First-principles data

compound	symmetry	system	theory	remark	result
V2N	P-31m	Ga migration by the vacancy mechanism, on V's site, paired with a vacancy of V	RPBE on r2SCAN geometries	not checked against measurements; activation energies built on it missed their lab check	migration barrier (within the (001) plane) 2.75 eV; upper bound on the migration barrier (in all three dimensions) 2.93 eV; top of the highest hop in which the guest moves (above the lowest guest-vacancy pair) 0.59 eV
IrAl	Pm-3m	Fe migration by the vacancy mechanism, on Ir's site, paired with a vacancy of Ir	PBEsol on r2SCAN geometries	not checked against measurements; an upper bound; activation energies built on it missed their lab check	migration barrier (in all three dimensions) 4.67 eV; top of the highest hop in which the guest moves (above the lowest guest-vacancy pair) 3.52 eV
HfSiO4	I41/amd	Mo migration by the interstitial mechanism, path: the lowest for long-range travel along one line, charge +2	r2SCAN	not checked against measurements	migration barrier 1.08 eV; migration volume (positive if pressure raises the barrier) 2.8 Å³
Au	#225	cobalt diffusion via vacancies, substitutional on the Au site, paired with V_Au	PBEsol on r2SCAN geometries	not checked against measurements	migration barrier (in all three dimensions) 0.91 eV; top of the highest hop in which the guest moves (above the lowest guest-vacancy pair) 0.91 eV; solute-vacancy binding energy (positive if they attract) 0.03 eV
Mo<sub>3</sub>Si	#223	tantalum hopping between interstitial positions	RPBE on r2SCAN geometries	not checked against measurements	migration barrier (in all three dimensions) 2.06 eV; solution energy at the highest saddle (against bulk Ta) 8.72 eV; energy of the true interstitial above the lowest form, where it takes a host atom's site 1.58 eV; migration barrier as a true interstitial, never resting on a host atom's site 0.93 eV
diffusion of the pair of substitutional P and a vacancy on Al sites along the (112)[1-10] symmetric tilt grain boundary in θ-CuAl2	-	-	r2SCAN	not checked against measurements; a path might leave an antisite behind; a lower path may exist	migration barrier (along [1-10]) 1.45 eV; migration barrier in the easiest direction minus the bulk's 0.32 eV; migration barrier in the easiest direction minus the bulk's, plus the segregation energy -0.62 eV
Nb<sub>2</sub>N	#162	platinum hopping between interstitial positions	PBEsol on r2SCAN geometries	not checked against measurements; a lower, disordered structure isn't counted	migration barrier (within the (001) plane) 0.86 eV; migration barrier (in all three dimensions) 2.03 eV; solution energy at the highest saddle (against bulk Pt) 6.56 eV
wurtzite BeO	-	vacancy-mediated fluorine diffusion on the oxygen sublattice, path: the lowest for long-range travel within one plane, charge +1	HSE06	not checked against measurements	migration barrier 4.59 eV
diffusion of the Ni vacancy along the coincidence interface of NiAl(110) with N-terminated wurtzite AlN(000-1)	-	domain-matched at 8:11 surface unit cells, 12.4° twist, AlN carrying strains of 3.7% and -2.7%	r2SCAN	this method missed its lab check; an idealized interface	migration barrier (along [001]) 2.40 eV; migration barrier (along [1-10]) 2.33 eV; migration barrier in the easiest direction minus the bulk's -0.46 eV; migration barrier in the easiest direction minus the bulk's, plus the segregation energy -1.70 eV
HfN	#225	palladium diffusion via vacancies, substitutional on the Hf site, paired with V_Hf	RPBE on r2SCAN geometries	not checked against measurements; activation energies built on it missed their lab check	migration barrier (in all three dimensions) 2.87 eV; top of the highest hop in which the guest moves (above the lowest guest-vacancy pair) 0.23 eV
ZrSi<sub>2</sub>	#63	tungsten diffusion via vacancies, on Zr's site, paired with a Zr vacancy, axes c < a < b	PBEsol on r2SCAN geometries	not checked against measurements; an upper bound; activation energies built on it missed their lab check	migration barrier (along [100]) 5.01 eV; upper bound on the migration barrier (within the (010) plane) 5.28 eV; top of the highest hop in which the guest moves (above the lowest guest-vacancy pair) 4.62 eV
AlMo<sub>3</sub>	#223	ruthenium diffusion via vacancies, substitutional on the Mo site, paired with V_Mo	optB86b-vdW on r2SCAN geometries	not checked against measurements; an upper bound; activation energies built on it missed their lab check	migration barrier (along [001]) 3.25 eV; upper bound on the migration barrier (in all three dimensions) 3.34 eV; top of the highest hop in which the guest moves (above the lowest guest-vacancy pair) 3.02 eV